First-principles data

We ran optB86b-vdW on 6L WSe2 with layer sequence AbA–BcB–AbA–CaC–AbA–BcB (bottom to top) (stacking listed bottom to top, anions in uppercase) (remark: not checked against measurements; sensitive to the choice of valence shells) and found that its separation of the closest atomic planes of layers 1 and 2 (numbered bottom to top) is 3.196 angstrom, its separation of the closest atomic planes of layers 2 and 3 (numbered bottom to top) is 3.196 angstrom, its separation of the closest atomic planes of layers 3 and 4 (numbered bottom to top) is 3.198 angstrom, its separation of the closest atomic planes of layers 4 and 5 (numbered bottom to top) is 3.197 angstrom and its separation of the closest atomic planes of layers 5 and 6 (numbered bottom to top) is 3.197 angstrom.